First-principles data

Crystal & Space group & Functional & Nearest-neighbor distance averaged over V atoms [Å] & Nearest-neighbor distance averaged over Ta atoms [Å] \\
\hline
VTa$_2$MoO$_8$ & Cm & DFT (PBE) & 1.897 & 1.896 \\